DFT results

- cubic Li3BaGaTe4 (P-43m): DFT-PBEsol B_0 31 GPa
- tetragonal Fe9NiPd2 (P4/mmm): MACE-MPA-0 (machine-learned potential) B_0 178 GPa